Calculated properties

Task: estimate the DFT-r2SCAN result for a Zn atom (bonded to 4 O; 3.38 Å from the defect) at an O vacancy (charge +2; the missing O was bonded to 2 Ga and 1 Zn; nearest metals Ga at 2.1 Å, Zn at 2.2 Å, Ga at 2.6 Å, Zn at 3.0 Å and In at 3.2 Å) in am-InGaZnO4 (remark: not checked against measurements; a learned potential made the glass; without the cell's charged background, about 0.2 eV higher per unit of positive charge; with the core hole its sign may differ).
Answer: initial-state Zn 1s binding-energy shift (relative to its element's mean in the defect-free film) -0.02 eV and initial-state Zn 1s binding-energy shift (relative to the same atom without the defect) 0.02 eV